Task: estimate the r2SCAN+rVV10 result for one triplet O2 molecule in HfO2 in the amorphous state (most favorable site in one cell, center to nearest glass atom 2.48 Å before insertion, shortest contact after insertion 2.45 Å for O–Hf) (remark: not checked against measurements; a learned potential made the glass; the search can miss sites where the gas takes an electron or reacts).
Answer: solution energy (from the free gas, negative if bound) 0.34 eV and zero-point correction to the solution energy 0.05 eV

Q: What does PBEsol on rescaled r2SCAN geometries give for the V_C–B complex in hexagonal V2AlC (space group P63/mmc, no. 194) (vacancy creation plus B insertion beside 6 V, B2H6 dissociating to supply B and give off H2, removed C at the pure element's chemical potential) (remark: not checked against measurements)?
A: The solution energy (without zero-point energy) is 0.87 eV and the solution energy (with zero-point energy from r2SCAN) is 0.56 eV.

Q: What does r²SCAN give for Cr on V's site in V2N (space group P-31m) (rich limits set by the pure elements or spontaneous vacancies, ignoring other compounds) (remark: not checked against measurements)?
A: The solution energy (V-rich, Cr from bulk Cr) is 1.17 eV and the solution energy (N-rich, Cr from bulk Cr) is -0.48 eV.

Q: What does PBEsol on rescaled r2SCAN geometries give for interstitial C in cubic RuTi (space group Pm-3m, no. 221) (C at the most stable site, with 2 Ru and 4 Ti neighbors, relative to diamond) (remark: not checked against measurements)?
A: The solution energy (without zero-point energy) is 1.46 eV.